At the r2SCAN+D4 level, Bi2Sb2Te3 [R-3m] shows a net moment of 0.0 μB per atom. According to r2SCAN meta-GGA, CsScO2 [I-42d] has a calculated band gap of 4.5 eV. At the r2SCAN meta-GGA level, a neutral O vacancy in HfTiO4 [I41/amd] shows a change of the net moment by a vacancy of 0.00 μB. According to r2SCAN meta-GGA, Co2Ge3 [C2/c] (remark: the magnetic order is undecided) has a net moment of 0.0 μB per atom.